Calculated properties

Calculations on In₄Ag₄Ti₃Zr (space group P-43m) with evGW@r2SCAN (remark: doubtful: the gap is so narrow that the bands may be crossed or inverted) yield a computed band gap of 0.08 eV.
With DFT-r2SCAN, we obtain for Al₄P₂AsSb (space group Pmm2) (under an applied pressure of 1 GPa) a longest distance from As to its first shell of neighbours of 2.451 Å and a change in volume of -1.267 %.
With AM05, we obtain for Al₃NPAs (space group P3m1) (+2% [1-100] uniaxial strain) a computed band gap of 0.00 eV.
Calculations on ordered Si₀.₅Sn₀.₅ (space group Cm) with DFT-r2SCAN yield a lowest optical phonon at the zone centre (negative if imaginary) of 51.47 cm⁻¹.
With DFT-r2SCAN, we obtain for MoNi2Al (space group P4/mmm) a lowest optical phonon at the zone centre (negative if imaginary) of 160.4 cm⁻¹.
With DFT-r2SCAN, we obtain for tetragonal CdAg₂I₄ (space group I-42m) (+2.4% equibiaxial strain in (100)) an energy relative to the unstrained cell of 1.805 meV/atom and a mean in-plane stress, positive in tension of 0.301 GPa.
With DFT-HSE06, we obtain for VTiCN (space group P2/m) a volume of 9.0 Å³/atom.
With DFT-HSE06, we obtain for MgCd2SSe2 (space group Cmc21) a formation energy of -1.01 eV/atom.